{"formula": "TiTaC2(110) surface", "sg": "P4/mmm", "case": "thickness t = 8.8 Å", "xc": "DFT (PBE)", "E_surf [J/m2]": 1.5}
{"formula": "Nb2AsP(100) surface", "sg": "Imm2", "case": "thickness t = 10.1 Å", "xc": "DFT (PBEsol)", "E_surf [J/m2]": 2.7}
{"formula": "Pd2Ni3(110) surface", "sg": "I4/mmm", "case": "thickness t = 7.6 Å", "xc": "MEAM (force field)", "E_surf [J/m2]": 1.8}
{"formula": "CaMg2Bi2(11-20) surface", "sg": "P-3m1", "case": "thickness t = 4.8 Å", "xc": "DFT-LDA", "remark": "doubtful: it includes the strain energy of another functional's geometry", "E_surf [J/m2]": 0.6}
{"formula": "CoNiSi2(010) surface", "sg": "Pmc2_1", "case": "thickness t = 11.7 Å", "xc": "r2SCAN meta-GGA", "remark": "doubtful: it includes the strain energy of another functional's geometry", "E_surf [J/m2]": 3.2}
{"formula": "In2PAs(11-20) surface", "sg": "R-3m", "case": "thickness t = 5.9 Å", "xc": "DFT (PBEsol)", "E_surf [J/m2]": 0.8}
{"formula": "Cd4HgS5", "sg": "I-4m2", "case": "(100) surface, 6.3 Å film", "xc": "DFT (PBE)", "E_surf [J/m2]": 0.3}
{"formula": "TiVWN3", "sg": "Amm2", "case": "(010) surface, 5.7 Å film", "xc": "PET-MAD-S 1.6 (machine-learned potential)", "E_surf [J/m2]": 3.1}
{"formula": "beta-Sn(110) surface", "case": "thickness t = 4.1 Å", "xc": "DFT (PBE)", "remark": "doubtful: it includes the strain energy of another functional's geometry", "E_surf [J/m2]": 0.4, "observed": "Sn (I41/amd): mean surface energy 0.685 J/m² (at the melting point)"}
{"formula": "tetragonal ZnP2(001) surface", "case": "thickness t = 13.8 Å", "xc": "PW91", "remark": "doubtful: it includes the strain energy of another functional's geometry", "E_surf [J/m2]": 0.5}
{"formula": "SnGeO4(100) surface", "sg": "Cmmm", "case": "thickness t = 6.5 Å", "xc": "rigid-ion Morse (force field)", "E_surf [J/m2]": 2.0}
{"formula": "Au2AgSn(001) surface", "sg": "Cmcm", "case": "thickness t = 4.9 Å", "xc": "PET-MAD-S 1.6 (machine-learned potential)", "E_surf [J/m2]": 0.6}